Calculated properties

cleavage of the Si–H bond in Si(SiH3)3-H (Si cluster model) by aqueous HF2⁻, associative path, 1 extra explicit water, 1 M etchant by B3LYP-D4/C-PCM (remark: this method missed its lab check; rough, as its top isn't a saddle; with so few waters the barrier may be far off) → free energy rise between the two structures that determine the ωB97M-V barrier (25 °C) 100.4 kJ/mol
oxidative attack of peracetic acid on the Si–Ge bond of Si(OH)3–Ge(GeH3)3 (a cluster mimicking SiGe) in aqueous medium, multistep oxidation in 1 M etchant with 3 extra explicit solvent waters by B3LYP-D4/C-PCM (remark: this method missed its lab check; ωB97M-V's barriers for Ge and SiGe are far above those from measured etch rates) → free energy rise between the two structures that determine the ωB97M-V barrier (25 °C) 50.8 kJ/mol
Ta–O bond-breaking step in the wet etching of Ta2O5 (modeled by the TaO(OH)2-OTaO(OH)2 cluster) by CH3COOH(aq), 3 extra explicit H2O, [etchant] = 1 M, incoming ligand coordinates to the metal first by B3LYP-D4/C-PCM (remark: this method missed its lab check; the metal has fewer neighbors than in many solids, so may react far more easily than its film; the metal may hold too few waters; ωB97M-V's barriers on metals are below measured ones; forms with a further bridge, which can be much lower, were left out) → free energy rise between the two structures that determine the ωB97M-V barrier (25 °C) 46.6 kJ/mol
attack by water, facilitated by aqueous H2PO4⁻, that cleaves the Si–N linkage of a Si(NH2)3-N(SiH3)2 cluster representing silicon nitride, 3 additional explicit H₂O, etchant at 1 mol L⁻¹, associative reaction path by B3LYP-D4/C-PCM (remark: this method missed its lab check; another of the molecules may react from a side branch more easily; a lower path may exist; ωB97M-V's Si-N barriers are far below those from measured etch rates) → free energy rise between the two structures that determine the ωB97M-V barrier (25 °C) 40.8 kJ/mol
aqueous cleavage of the Ge-Ge bond of Ge(OGeH3)2(GeH3)-GeH3 (a cluster model of germanium under its native oxide) by F⁻, direct mechanism with no adduct intermediate, 3 additional explicit waters, etchant concentration 1 mol/L by B3LYP-D4/C-PCM (remark: this method missed its lab check; ωB97M-V's barriers for Ge and SiGe are far above those from measured etch rates) → free energy rise between the two structures that determine the ωB97M-V barrier (25 °C) 137.3 kJ/mol
reaction of F⁻(aq) with the low-k SiOCH model cluster Si(OH)3-CH3 that breaks the Si–C bond, 4 additional explicit H₂O, etchant at 1 mol L⁻¹, associative reaction path by B3LYP-D4/C-PCM (remark: this method missed its lab check) → free energy rise between the two structures that determine the ωB97M-V barrier (25 °C) 185.3 kJ/mol
the aqueous cleavage of the Si-O bond of Si(OH)2F-OSi(OH)3 (a cluster model of SiO2) by acid hydrolysis with H3O⁺, 1 further explicit water, etchant at 1 mol/L, associative path by B3LYP-D4/C-PCM (remark: this method missed its lab check; with so few waters the barrier may be far off) → free energy rise between the two structures that determine the ωB97M-V barrier (25 °C) 97.6 kJ/mol
aqueous cleavage of the Si-O bond of SiH2(SiH3)-OH (a cluster model of silicon) by OH⁻, 3 additional explicit H₂O, etchant at 1 mol L⁻¹, associative reaction path by B3LYP-D4/C-PCM (remark: this method missed its lab check) → free energy rise between the two structures that determine the ωB97M-V barrier (25 °C) 58.7 kJ/mol